First-principles data

When As1 K1 S2 [Cc, no. 9] is calculated with rev-vdW-DF2, the ρ is 2.59 g/cm3 and the formation energy with respect to competing phases is 23 meV atom⁻¹.
When iridium triiodide (IrI₃) [#63] (no spin) is calculated with r²SCAN+rVV10, the formation energy is -0.10 eV per atom.
We ran r²SCAN on beta-B2O3 [Cmc21] and found that its low-frequency dielectric constant is 6.2. Experimentally, B2O3 (amorphous) has a static permittivity of 3.2 (trace sodium oxide impurity).
We ran r²SCAN on barium metatantalate (BaTa<sub>2</sub>O<sub>6</sub>) [P4/mmm, no. 123] and found that its average volume per atom is 14.1 Å3/atom.
We ran r²SCAN on Ba1 I4 [P2<sub>1</sub>, no. 4] and found that its formation energy is -1.24 eV per atom.
We ran r²SCAN+rVV10 on In2 Se1 Te2 [R3m, no. 160] and found that its average volume per atom is 32.2 Å3/atom.
When As2 Ca1 Ge2 S2 [P-3m1, no. 164] is calculated with a calculation of masses (PBEsol's bands fitted to HSE06's, without spin-orbit coupling), the assured electron DOS mass m<sub>de</sub> calculated with the HSE06 hybrid functional is 0.14 m₀ and the limited electron density-of-states effective mass (HSE06) is 0.14 m₀.
We ran rev-vdW-DF2 on HgScF3 [Pm-3m] and found that its ρ is 6.70 g/cm3 and its formation energy with respect to competing phases is 257 meV atom⁻¹.